| Crystal | Case | Functional | Remark | Result |
|---|---|---|---|---|
| Th diffusion along the coincidence interface between Ir (111) and the N-terminated (0001) face of WC-type TaN | matched at 16:13 surface cells, rotated by 13.9°, TaN strained by 2.7% and 2.7% | DFT-PBEsol | the same calculation in r2SCAN missed its lab check; an idealized interface; may depend on the cell's width | activation energy including any defect formation (along [-101]) 3.86 eV; activation energy in the easiest direction minus the bulk's 0.47 eV; activation energy in the easiest direction minus the bulk's, plus the segregation energy -4.99 eV |
| N diffusion along the Σ5 (001) twist grain boundary in bcc Mo | - | RPBE | the same calculation in r2SCAN missed its lab check | activation energy including any defect formation (along [310]) 1.57 eV; activation energy including any defect formation (along [-130]) 1.57 eV; activation energy in the easiest direction minus the bulk's 0.89 eV; activation energy in the easiest direction minus the bulk's, plus the segregation energy -1.54 eV |
| Ti diffusion along the coincidence interface of Ru(0001) with Si-terminated 3C-SiC(111) | matched at 4:3 surface cells, rotated by 30°, SiC strained by 1.4% and 1.4% | RPBE | the same calculation in r2SCAN missed its lab check; an idealized interface | activation energy including any defect formation (along [2-1-10]) 4.33 eV; activation energy including any defect formation (along [01-10]) 4.33 eV; activation energy in the easiest direction minus the bulk's -0.40 eV; activation energy in the easiest direction minus the bulk's, plus the segregation energy -1.29 eV |
| Ge diffusion along the (10-12)[1-210] symmetric tilt grain boundary in hcp Ru | - | RPBE | the same calculation in r2SCAN missed its lab check | activation energy including any defect formation (along [1-210]) 3.16 eV; activation energy including any defect formation (along [10-1-1]) 3.63 eV |
| intergranular diffusion of silicon along the Σ5(210)[001] symmetrical tilt boundary of bcc tungsten | - | RPBE | the same calculation in r2SCAN missed its lab check | activation energy including any defect formation (along [1-20]) 4.27 eV |
| Zr diffusion along the Σ5 (210)[001] symmetric tilt grain boundary in fcc Cu | - | DFT-PBEsol | the same calculation in r2SCAN missed its lab check | activation energy including any defect formation (along [001]) 1.77 eV; activation energy including any defect formation (along [1-20]) 2.05 eV |
| Cl diffusion along the coincidence interface of Mo(110) with Si-terminated 3C-SiC(111) | matched at 6:5 surface cells, rotated by 19.5°, SiC strained by 2.3% and 0.2% | DFT-r2SCAN | this method missed its lab check; an idealized interface | activation energy including any defect formation (along [-111]) 2.44 eV; activation energy including any defect formation (along [1-12]) 2.91 eV |
| P diffusion along the coincidence interface of Mo(001) with TiN(001) | matched at 8:9 surface cells, rotated by 45°, TiN strained by -0.7% and -0.7% | DFT-r2SCAN | this method missed its lab check; an idealized interface | activation energy including any defect formation (along [010]) 3.14 eV; activation energy including any defect formation (along [-100]) 3.14 eV; activation energy in the easiest direction minus the bulk's -0.90 eV; activation energy in the easiest direction minus the bulk's, plus the segregation energy -3.51 eV |
| diffusion of sulfur along the Σ3 (111)[1-10] symmetrical tilt grain boundary in face-centered cubic iridium | - | DFT-r2SCAN | this method missed its lab check | activation energy including any defect formation (along [1-10]) 2.59 eV; activation energy including any defect formation (along [11-2]) 2.59 eV |
| gallium volume diffusion in crystalline fcc rhodium | - | DFT-r2SCAN | this method missed its lab check | activation energy including any defect formation 3.37 eV |
| diffusion of Ru along the Cu(111)–β-Si3N4(0001) coincidence boundary | matched at 9:1 surface cells, rotated by 0°, Si3N4 strained by -0.3% and -0.3% | DFT-r2SCAN | this method missed its lab check; an idealized interface | activation energy including any defect formation (along [-101]) 2.37 eV; activation energy including any defect formation (along [1-21]) 2.37 eV |
| copper interfacial diffusion at the coincidence-lattice interface of Rh(111) against Al-terminated Al2O3(0001) in its α phase | matched at 3:1 surface cells, rotated by 30°, Al2O3 strained by -2.2% and -2.2% | DFT-PBEsol | the same calculation in r2SCAN missed its lab check; an idealized interface; the cell's two interfaces act on each other across the thin layer | activation energy including any defect formation (along [-101]) 2.62 eV; activation energy including any defect formation (along [1-21]) 2.62 eV; activation energy in the easiest direction minus the bulk's -1.17 eV; activation energy in the easiest direction minus the bulk's, plus the segregation energy -1.49 eV |
| B diffusion along the Cu(111)/Ru(0001) coincidence interface | matched at 13:12 surface cells, rotated by 16.1°, Ru strained by -2.7% and -2.7% | DFT-r2SCAN | this method missed its lab check; an idealized interface | activation energy including any defect formation (along [-101]) 0.81 eV; activation energy including any defect formation (along [1-21]) 0.81 eV; activation energy in the easiest direction minus the bulk's -0.14 eV; activation energy in the easiest direction minus the bulk's, plus the segregation energy -1.83 eV |
| Cu diffusion along the coincidence interface of Ru(0001) with Ta-terminated WC-type TaN(0001) | matched at 16:13 surface cells, rotated by 13.9°, TaN strained by 2.2% and 2.2% | RPBE | the same calculation in r2SCAN missed its lab check; an idealized interface; metastable, as the host can rebuild around the defect | activation energy including any defect formation (along [2-1-10]) 3.59 eV; activation energy including any defect formation (along [01-10]) 3.59 eV; activation energy in the easiest direction minus the bulk's -0.85 eV; activation energy in the easiest direction minus the bulk's, plus the segregation energy -1.49 eV |
| Mg diffusion along the coincidence interface of Rh(111) with N-terminated TiN(111) | matched at 16:13 surface cells, rotated by 13.9°, TiN strained by -0.4% and -0.4% | DFT-PBEsol | the same calculation in r2SCAN missed its lab check; an idealized interface | activation energy including any defect formation (along [-101]) 2.82 eV; activation energy including any defect formation (along [1-21]) 2.82 eV; activation energy in the easiest direction minus the bulk's -1.10 eV; activation energy in the easiest direction minus the bulk's, plus the segregation energy -2.28 eV |